Simulation summary

Compound & Space group & Case & Functional & Remark & Result \\
\hline
hydroxylated α-Al2O3(0001) surface with 15.3 bridging OH groups per nm² & - & gain peak (mostly the bend of CH bonded to two C and Ru) in the infrared difference spectrum (after less before, reacting groups only, field normal to the surface, 20 cm-1 line width) of the step Ru(chd)(CO)3 → Ru(chd)(CO)2* + CO (chd = 1,3-cyclohexadiene), 1.4 nm² per periodic cell & r2SCAN+rVV10 & such values missed their lab check in r2SCAN+rVV10; the product may have lower forms & harmonic frequency 1419 cm⁻¹ \\
bare (110)-oriented Mo & - & band of the antisymmetric deformation of CH3 bonded to C (the higher in wavenumber of 2 such; 2 modes per cell) at the reacting site after the step ZnEt2 → ZnEt* + Et*, 1.1 nm² per periodic cell & r2SCAN+rVV10 & such values missed their lab check in r2SCAN+rVV10; the product may have lower forms & ω_harm (intensity-weighted mean) 1480 cm⁻¹; harmonic wavenumber ν̃ of the deuterated analogue (D instead of H) 1063 cm⁻¹ \\
bare (111)-oriented Ir & - & band of the skeletal bend at CH bonded to two C and Co (mixed with the antisymmetric Co-C stretch of CH bonded to two C and Co; the lower in wavenumber of 2 such; 2 modes per cell) at the reacting site after the step CoCp(CO)2 → Co(C5H5)(CO)* + CO*, 1.0 nm² per periodic cell & DFT-PBEsol & such values missed their lab check in r2SCAN+rVV10; the product may have lower forms & ω_harm (intensity-weighted mean) 568 cm⁻¹ \\
zinc-blende GaSb & F-43m & Si on Sb's site next to Te on Sb's site, charge 0, Cs symmetry, local vibrational mode: the highest of 3 & HSE06 at r2SCAN's lattice & - & harmonic frequency calculated in the 64-atom host supercell with one k-point 365 cm⁻¹ \\
(101)-oriented alpha-cristobalite SiO2 with 4.9 Q3 Si-OH surface sites per nm² & - & gain peak (mostly the bend of OH bonded to Si) in the infrared difference spectrum (after less before, reacting groups only, field normal to the surface, 20 cm-1 line width) of the step O-H* + Hf(OEt)4 → O-Hf(OEt)3* + EtOH, 1.6 nm² per periodic cell & r2SCAN+rVV10 & such values missed their lab check in r2SCAN+rVV10; the product may have lower forms & harmonic frequency 1141 cm⁻¹ \\
hydrogen-terminated silicon (100)-(2×1) with one hydrogen atom at each end of every dimer & - & band of the bend of CH bonded to two C (the 5th highest in wavenumber of 9 such; 2 modes per cell) at the reacting site after the step Si-H* + SiPh(OMe)3 → Si-SiPh(OMe)2* + MeOH, 1.2 nm² per periodic cell & DFT-PBEsol & the product may have lower forms & ω_harm (intensity-weighted mean) 967 cm⁻¹ \\
bare (-111) surface of monoclinic HfO2 & - & band of the Si-Cl stretch of Cl bonded to Hf and Si (mixed with the symmetric Si-Cl stretch of Cl bonded to Si; skeletal bend at Si bonded to three Cl and O; one mode per cell) at the reacting site after the step SiCl4 → SiCl3* + Cl*, 1.3 nm² per periodic cell & rev-vdW-DF2 & such values missed their lab check in r2SCAN+rVV10; the product may have lower forms & harmonic frequency 466 cm⁻¹ \\
GaN (gallium mononitride) & - & complex of a boron-on-gallium substitution and a scandium-on-gallium substitution (B_Ga–Sc_Ga), charge +1, Cs symmetry, local vibrational mode: the highest of 8, mainly a stretch of N-B & HSE06 at r2SCAN's lattice & - & harmonic vibrational frequency 1023 cm⁻¹ \\
β-Si3N4(0001) with 6.0 NH2/nm² and 6.0 NH/nm² & - & band of the symmetric N-H stretch of weakly hydrogen-bonded NH2 bonded to Si (2 modes per cell) at the reacting site after the step N-H* + SiPh(OMe)3 → N-SiPh(OMe)2* + MeOH, 1.5 nm² per periodic cell & DFT-PBEsol & such values missed their lab check in r2SCAN+rVV10; the product may have lower forms & ω_harm (intensity-weighted mean) 3365 cm⁻¹ \\
bare (0001)-oriented Ru & - & band of the skeletal bend at W bonded to five F and three Ru (mixed with the Ru-F stretch of F bonded to Ru and W; the lower in wavenumber of 2 such; one mode per cell) at the reacting site after the step WF6 → WF5* + F*, 1.0 nm² per periodic cell & r2SCAN+rVV10 & such values missed their lab check in r2SCAN+rVV10; the product may have lower forms & harmonic frequency 323 cm⁻¹ \\
bare (111)-oriented Rh & - & band of the antisymmetric deformation of CH3 bonded to Al and Rh (the lower in wavenumber of 2 such; one mode per cell) at the reacting site before the step Cl* + AlMe2* → AlMe2Cl (earlier: AlMe2Cl monomer dissociates at its bond to Cl), 1.0 nm² per periodic cell & rev-vdW-DF2 & such values missed their lab check in r2SCAN+rVV10 & harmonic frequency 1362 cm⁻¹ \\
OH-terminated amorphous InGaZnO4 (6.9 OH nm⁻²) & - & band of the bend of OH bonded to Ga and In (the 2nd highest in wavenumber of 4 such; one mode per cell) at the reacting site after the step O-H* + O-WF5* → (O)2WF4* + HF (earlier: WF6 binds at O-H and loses F as HF), 1.2 nm² per periodic cell & DFT-PBEsol & such values missed their lab check in r2SCAN+rVV10; one small patch, and a learned potential made the glass; the product may have lower forms & harmonic frequency 1035 cm⁻¹ \\